Computed values

Al$_{3}$InP$_{4}$ (space group P$\bar{4}$3m, no. 215), Cr in an interstitial position (Cr$_{\mathrm{i}}$), an ordered alloy by DFT (r2SCAN) -> Cr–P nearest-neighbour bond length for charge +2 2.36 Å